When an excess nitrogen atom in a-W4N (avg. across cells) is calculated with r2SCAN (remark: not checked against measurements; the glass itself settled at a site, which makes this unsure; the glass itself settled at a saddle, which makes this unsure; exchange with the host's own atoms wasn't searched, and may be easier; a learned potential made the glass), the zero-point correction to the activation energy of diffusion is -0.03 eV.